Q: What does optB88-vdW//rev-vdW-DF2 give for CH3NH2(a) → CH3(a) + NH2(a), Al3Sc(111), Al/Sc termination (remark: not checked against measurements)?
A: The reaction energy (each species adsorbed separately) is -0.67 eV.

Task: estimate the PBEsol on r2SCAN+rVV10 geometries result for the short-circuited Hf(0001)/Pca2_1-HfO2(001)/Hf(0001) heterostructure (8 cation layers thick, hcp Hf strained to match the film, abrupt interfaces, single domain, polarization relative to cubic fluorite) (remark: the same calculation in r2SCAN+rVV10 missed its lab check; the electrode is strained by up to 5.6%; includes any change in the interface's bonding).
Answer: change in the electron barrier on polarization switching (pointing away from the electrode minus toward it) -0.41 eV

Q: What does RPBE//r2SCAN+rVV10 give for the reaction O-H* + SiH(NMe2)3 → O-Si(NMe2)3* + H2 (first ligand exchange) on non-crystalline SiO2 bearing 4.1 surface OH groups per nm² (A_cell = 1.45 nm²) (remark: r2SCAN+rVV10 missed its lab check on barriers; includes a rearrangement after desorption; one patch of a glass that a learned potential made)?
A: The overall barrier (largest rise from any state to a later one, desorption included) is 1.98 eV.

Q: What does DD-PBE0 on HSE06 geometries give for the As_Si–N_C pair in 4H-SiC (#186) (4H polytype, charge +1, spin 1/2, on the hexagonal site of C and the quasi-cubic site of Si, about Cs symmetry, nucleus: N with 3 Si at 1.80 to 1.81 Å, part of the defect, 2.39 Å from the atom with the most spin)?
A: The isotropic ¹⁴N hyperfine coupling a is 69.1 MHz, the axial ¹⁴N hyperfine coupling b (A∥ = a + 2b) is 11.8 MHz, the quadrupole coupling eQVzz/h of ¹⁴N is -0.89 MHz and the net spin on the atom (in its Voronoi cell) is 0.238 electrons.

Q: What does LDA give for polar orthorhombic (Pca21) Hf0.5Zr0.5O2 with Ga on 9.38% of the cation sites and V on 9.38% of the cation sites (zero stress, one Hf13Zr13Ga3V3O64 special quasirandom structure (SQS)) (remark: not checked against measurements)?
A: The lattice constant a is 5.204 Å, the lattice constant b is 4.946 Å and the lattice constant c is 4.980 Å.

Q: What does r2SCAN give for Mo substituting for Rh at the Σ5 (310)[001] symmetric tilt grain boundary in RhAl with the CsCl structure (X_Rh substitutional at the GB, distance to GB plane 1.3 Å, one X atom per 0.84 nm²) (remark: not checked against measurements)?
A: The segregation energy from a substitutional site in bulk RhAl (negative if bound) is 0.11 eV.

Q: What does DD-PBE0 on HSE06 geometries give for Mg on Ga's site in β-Ga2O3 (C2/m) (charge 0, spin 1/2, on the Ga site with 6 O at a mean 2.00 Å, about C1 symmetry, nucleus: Ga with 4 O at 1.81 to 1.92 Å, 1.92 Å from the atom with the most spin)?
A: The quadrupole coupling eQVzz/h of ⁶⁹Ga is 34.5 MHz and the net spin on the atom (in its Voronoi cell) is -0.005 electrons.

Q: What does PBEsol on r2SCAN geometries give for Ti on Mo's site in Mo2N (I41/amd) (rich limits set by the pure elements or spontaneous vacancies, ignoring other compounds) (remark: not checked against measurements; the host's order may not be its lowest; the perfect host can distort, which makes this less sure; may not be converged with the cell's size)?
A: The solution energy (Mo-rich, Ti from bulk Ti) is -2.55 eV and the solution energy (N-rich, Ti from bulk Ti) is -2.85 eV.

Q: What does LAK ΔSCF on r2SCAN geometries give for an O atom (of a hydroxyl; neighbours Zn at 2.04 Å (which has 3 O), Ga at 2.06 Å (5 O), Ga at 2.20 Å (5 O); H at 0.977 Å; 0.98 Å from the defect) at interstitial H (charge -1; as a hydroxyl; nearest metals Ga at 2.2 Å, Zn at 2.4 Å, Ga at 2.4 Å, In at 2.9 Å and Ga at 3.0 Å) in amorphous form of InGaZnO4 (remark: a learned potential made the glass; metals trap two of the electrons, and in HSE06 such forms are almost never as stable as charge +1; includes a lasting rearrangement of the glass; without the cell's charged background, about 0.2 eV higher per unit of positive charge)?
A: The core-level O 1s binding-energy shift (relative to its element's mean in the defect-free film) is 0.97 eV.

Task: estimate the r2SCAN+rVV10//rev-vdW-DF2 result for the elementary step cyclo[CCH(O)CH2CH2CCHCH2CH2]* → cyclo[CCH(O)CH2CH2CCHCH2CH]* + H* on the Rh(211) surface (remark: the same calculation in rev-vdW-DF2 missed its lab check; the slab's lower magnetic state isn't used).
Answer: activation barrier from the adsorbed reactant 0.25 eV

Q: What does r2SCAN+rVV10 give for epitaxial Ru strained to the in-plane lattice of V(100) (2-monolayer film) (remark: the slab's magnetism may be an artefact)?
A: The work function is 4.75 eV, the shortest distance from the first layer to substrate V is 2.55 Å, the Bader charge per atom of the first layer is -0.63 e, the magnitude of the top layer's Hirshfeld spin moment per atom is 1.48 μB and the top layer's d-band centre relative to the Fermi level is -1.20 eV.

Q: What does r2SCAN molecular dynamics give for a struck Ge lattice atom in Ge (#227) (4-fold coordinated by Ge, 144 atoms in the cell, 0 K, knock-on direction ≈3° from [100] and 52° from an outward bond vector, Ge atom 1.5 Å ahead and 1.9 Å off that line, one run with recoil energy 17.2 eV)?
A: The kinetic energy of the struck atom (at 6.33 fs) is 16.19 eV, the kinetic energy of the struck atom (at 8.05 fs) is 15.64 eV, the kinetic energy of the struck atom (at 11.58 fs) is 14.32 eV, the kinetic energy of the struck atom (at 19.16 fs) is 11.68 eV, the kinetic energy of the struck atom (at 27.49 fs) is 10.18 eV and the kinetic energy of the struck atom (at 40.62 fs) is 9.61 eV.

Q: What does HSE06 give for the point defect K_C in cubic diamond (C)?
A: The zero phonon line (hole capture at charge -1) is 3.11 eV, the relaxation energy (hole capture at charge -1) is 0.08 eV, the emission peak if radiative (hole capture at charge -1) is 3.03 eV and the emission width at 300 K (hole capture at charge -1) is 0.15 eV.

Task: estimate the ωB97M-V//ωB97X-D3(BJ) result for the gas-phase dissociative ionization e⁻ + SiMe3(StBu) → SiMe3 + StBu⁺ (rearranged) + 2 e⁻ (remark: not checked against measurements).
Answer: thermochemical threshold energy at 0 K 10.23 eV

Q: What does r2SCAN give for a Ga atom (neighbours O at 1.85, 1.89 and 1.89 Å; nearest metal Ga at 2.96 Å; 1.71 Å from the defect) with the most spin in its sphere at an O vacancy (charge +1; the missing O was bonded to 1 In and 2 Ga; nearest metals Ga at 1.7 Å, In at 2.2 Å, Ga at 2.7 Å, In at 3.4 Å and Ga at 3.4 Å) in In-Ga-Zn oxide (amorphous, 1:4:1 metal atomic ratio) (remark: a learned potential made the glass; this form is never the stable one in HSE06)?
A: The net s spin on the atom (in its PAW sphere) is 0.122 electrons, the net p spin on the atom (in its PAW sphere) is 0.092 electrons and the net d spin on the atom (in its PAW sphere) is 0.009 electrons.

Task: estimate the r2SCAN+rVV10 result for the reaction H2(g) + Cl* → H* + HCl(g) (exchange with a surface group; the two bonds swap partners) at a surface Ge atom next to Si on Cl-passivated Si(001)-(2×1) (in-plane supercell area 2.36 nm²).
Answer: zero-point correction to the adsorption energy before reaction 0.04 eV